formula & symmetry & system & theory & result \\
\hline
monoclinic Bi2OTe2 & C2/m & - & SevenNet-l3i5+D3(BJ) (machine-learned potential) & shear modulus (Hill average) 10.48 GPa; Young's modulus (Hill average) 29.24 GPa; Poisson's ratio (Hill average) 0.395 \\
I3InMn & - & (110) thin film, around 8 Å in thickness, indices relative to the ordered structure's axes, outermost I exchanged for Br & DFT-LDA & magnetic moment 1.00 μB per atom \\